{"compound": "BaMg2RhH8", "space_group": "Pmmm", "method": "r2SCAN+rVV10", "photon-energy span of the optically clear window above the lowest-lying plasmon mode [eV]": 0.78, "energy width of the hyperbolic regime [eV]": 0.11, "CIE 1976 a,b chroma": 27, "L* colour parameter": 32, "colour coordinate a*": 27, "CIE 1976 colour parameter b*": 6}
{"compound": "Ca2YS3", "space_group": "C2/m", "method": "DFT (r2SCAN)", "photon-energy span of the optically clear window above the lowest-lying plasmon mode [eV]": 2.13, "energy width of the hyperbolic regime [eV]": 0.00, "CIE 1976 a,b chroma": 23, "L* colour parameter": 23, "colour coordinate a*": 11, "CIE 1976 colour parameter b*": -20}
{"compound": "K6HCl3", "space_group": "P3m1", "method": "DFT (r2SCAN)", "photon-energy span of the optically clear window above the lowest-lying plasmon mode [eV]": 3.10, "energy width of the hyperbolic regime [eV]": 0.45, "CIE 1976 a,b chroma": 87, "L* colour parameter": 55, "colour coordinate a*": 14, "CIE 1976 colour parameter b*": 86}
{"compound": "Cu3Te2Se", "space_group": "Pmmn", "method": "r2SCAN+rVV10", "photon-energy span of the optically clear window above the lowest-lying plasmon mode [eV]": 0.00, "energy width of the hyperbolic regime [eV]": 0.68, "CIE 1976 a,b chroma": 7, "L* colour parameter": 66, "colour coordinate a*": 4, "CIE 1976 colour parameter b*": 6}
{"compound": "TaNbS4", "space_group": "P-6m2", "method": "r2SCAN+rVV10", "photon-energy span of the optically clear window above the lowest-lying plasmon mode [eV]": 0.71, "energy width of the hyperbolic regime [eV]": 0.04, "CIE 1976 a,b chroma": 5, "L* colour parameter": 61, "colour coordinate a*": 1, "CIE 1976 colour parameter b*": -5}
{"compound": "MgPdSb", "space_group": "P63mc", "method": "DFT (r2SCAN)", "photon-energy span of the optically clear window above the lowest-lying plasmon mode [eV]": 0.00, "energy width of the hyperbolic regime [eV]": 0.00, "CIE 1976 a,b chroma": 29, "L* colour parameter": 55, "colour coordinate a*": 16, "CIE 1976 colour parameter b*": -24}
{"compound": "Na2TiNiH6", "space_group": "P4mm", "method": "r2SCAN+rVV10", "photon-energy span of the optically clear window above the lowest-lying plasmon mode [eV]": 0.00, "energy width of the hyperbolic regime [eV]": 0.23, "CIE 1976 a,b chroma": 8, "L* colour parameter": 65, "colour coordinate a*": 8, "CIE 1976 colour parameter b*": -3}
{"compound": "KInC4", "space_group": "P6/mmm", "method": "r2SCAN+rVV10", "photon-energy span of the optically clear window above the lowest-lying plasmon mode [eV]": 0.00, "energy width of the hyperbolic regime [eV]": 0.43, "CIE 1976 a,b chroma": 25, "L* colour parameter": 66, "colour coordinate a*": -16, "CIE 1976 colour parameter b*": -18}
{"compound": "TaNCl", "space_group": "Pmmn", "method": "r2SCAN+rVV10", "photon-energy span of the optically clear window above the lowest-lying plasmon mode [eV]": 0.64, "energy width of the hyperbolic regime [eV]": 2.70, "CIE 1976 a,b chroma": 3, "L* colour parameter": 73, "colour coordinate a*": -2, "CIE 1976 colour parameter b*": 3}
{"compound": "SrBiI", "space_group": "I4/mmm", "method": "DFT (r2SCAN)", "photon-energy span of the optically clear window above the lowest-lying plasmon mode [eV]": 0.05, "energy width of the hyperbolic regime [eV]": 2.11, "CIE 1976 a,b chroma": 54, "L* colour parameter": 80, "colour coordinate a*": 1, "CIE 1976 colour parameter b*": 54}
{"compound": "scandium diiodide", "space_group": "P-3m1", "method": "r2SCAN+rVV10", "photon-energy span of the optically clear window above the lowest-lying plasmon mode [eV]": 1.72, "energy width of the hyperbolic regime [eV]": 1.22, "CIE 1976 a,b chroma": 13, "L* colour parameter": 37, "colour coordinate a*": -1, "CIE 1976 colour parameter b*": -13}
{"compound": "YThP2", "space_group": "R-3m", "method": "DFT (r2SCAN)", "photon-energy span of the optically clear window above the lowest-lying plasmon mode [eV]": 0.26, "energy width of the hyperbolic regime [eV]": 0.00, "CIE 1976 a,b chroma": 6, "L* colour parameter": 60, "colour coordinate a*": -2, "CIE 1976 colour parameter b*": -5}